Simulation summary

According to r2SCAN+rVV10, (Ca, W) co-doped monoclinic ZrO2 (P21/c) with 3.12% Ca and 3.12% W on the cation sites (stress-free, one quasi-random Zr30CaWO64 cell) has a mean BEC of Ca of 2.55 e, a mean BEC of Zr of 5.32 e, a mean BEC of W of 6.81 e and a mean BEC of O of -2.64 e.